DFT results

GaSc2N3 (space group I4/mmm), +1% equibiaxial strain in (001) by DFT-r2SCAN -> calculated minimum direct band gap 0.924 eV
ZrMg2O4 (space group C2/m) by r2SCANh -> calculated minimum direct band gap 5.329 eV